DFT results

Within r2SCAN+rVV10, intermetallic LaHf$_{2}$Ga$_{2}$ (space group I4/mmm, #139) is found to have a density of states within about 0.2 eV of the Fermi energy of 1.092 states/eV per atom. intermetallic NbCuIn$_{2}$ (space group P4/mmm, #123) was studied in r2SCAN+SOC, where its density of states within about 0.2 eV of the Fermi energy equals 0.242 states/eV per atom and its mean magnitude of the group velocity on the Fermi surface equals 6.497 10⁵ m/s. Ba2Al7Ge (space group P-4m2) was studied in DFT (LDA), where its density of states within about 0.2 eV of the Fermi energy equals 0.249 states/eV per atom. Within DFT (PBEsol), intermetallic PtCu$_{3}$Ag$_{2}$ (space group P$\bar{3}$m1, #164) (cell parameters taken from NiCu$_{3}$Ag$_{2}$) is found to have a density of states within about 0.2 eV of the Fermi energy of 0.317 states/eV per atom. HfPt (space group P21/m) was studied in LDA (VWN), where its density of states within about 0.2 eV of the Fermi energy equals 0.462 states/eV per atom and its mean magnitude of the group velocity on the Fermi surface equals 4.170 10⁵ m/s. intermetallic Ti$_{2}$Al$_{3}$ (space group Fdd2, #43) was studied in DFT (LDA), where its density of states within about 0.2 eV of the Fermi energy equals 0.608 states/eV per atom. Within DFT (LDA), MgLaAg2 (space group R-3m) is found to have a density of states within about 0.2 eV of the Fermi energy of 0.736 states/eV per atom and a mean magnitude of the group velocity on the Fermi surface of 4.762 10⁵ m/s. Zr$_{2}$CO (space group Pmma, #51) (cell parameters taken from Zr$_{2}$CN) was studied in hybrid DFT (HSE06), where its density of states within about 0.2 eV of the Fermi energy equals 0.199 states/eV per atom. SnSTe (space group P$\bar{3}$m1, #164) was studied in optB88-vdW, where its density of states within about 0.2 eV of the Fermi energy equals 0.372 states/eV per atom. Within hybrid DFT (HSE06), W3Fe (space group Fm-3m) (remark: not the ground state) is found to have a density of states within about 0.2 eV of the Fermi energy of 0.471 states/eV per atom, a spin polarization ratio near the Fermi energy of 25.63 %, a Hill shear modulus of 102.8 GPa, an isotropic Young's modulus in the Voigt–Reuss–Hill (VRH) scheme of 272.7 GPa, an elastic constant C$_{11}$ of 372.4 GPa and an elastic constant C$_{12}$ of 207.0 GPa. ScCuNiSn (space group F-43m) was studied in WC, where its density of states within about 0.2 eV of the Fermi energy equals 0.414 states/eV per atom and its mean magnitude of the group velocity on the Fermi surface equals 4.408 10⁵ m/s. Sc3Ni2Zn (space group P4/mmm) (+2.4% biaxial strain in the (100) plane) was studied in BLYP, where its density of states within about 0.2 eV of the Fermi energy equals 0.783 states/eV per atom, its E$_{strain}$ equals 9.128 meV/atom and its mean biaxial stress (tension positive) equals 3.306 GPa.